Simulation summary

Crystal	Case	Method	Remark	Net spin on all the Hf atoms [electrons]	Net spin on all the O atoms [electrons]
ferroelectric orthorhombic hafnia	v_O-v_Hf, charge -3, spin 1/2, on the O site with 3 Hf at a mean 2.10 Å, about C1 symmetry	HSE06 hybrid DFT	the electron may be partly the host's own	0.63	0.37